Simulation summary

## C12H11ClN2O in P21
HSE results
computed bandgap energy: 4.21 eV

## RbTcF8 in P4/nmm
HSE results
computed bandgap energy: 2.58 eV